DFT results

Calculations on MoCl5 adsorbed on the Mo(321) surface precovered with 5.4 × 10^14 Al atoms/cm² (supercell area of 1.11 nm²) with r2SCAN+rVV10//rev-vdW-DF2 (remark: the same calculation in rev-vdW-DF2 missed its lab check on clean surfaces; it may split as it lands) yield an adsorption energy, with more negative values meaning stronger binding of -5.14 eV.
With optB88-vdW//rev-vdW-DF2, we obtain for SiH3Cl adsorption on the Ru/Si-terminated CsCl-type RuSi(110) surface bearing 7.2 Cl per nm² (supercell area of 0.97 nm²) (remark: the same calculation in rev-vdW-DF2 missed its lab check on clean surfaces; the layer rearranges into a higher form than its reference, and a lower one may exist) an adsorption energy, with more negative values meaning stronger binding of -0.74 eV.
With ωB97M-V//r2SCAN+rVV10, we obtain for MoF6 on pristine hexagonal wurtzite ZnO(10-10) (coverage 0.75 × 10¹⁴ cm⁻², molecular state) (remark: not checked against measurements; at best metastable, as a reacted form is lower in r2SCAN+rVV10; a bond of the surface opens) an E_ad (negative values indicate attraction to the surface) of -2.38 eV.
With optB88-vdW//rev-vdW-DF2, we obtain for the Rh(C2H4)2(acac) adsorbate on Rh(111) in the presence of 15.9 pre-adsorbed Zn atoms per nm² (1.57 nm² cell, acac: acetylacetonate) (remark: the same calculation in rev-vdW-DF2 missed its lab check on clean surfaces) an adsorption energy, with more negative values meaning stronger binding of -1.03 eV.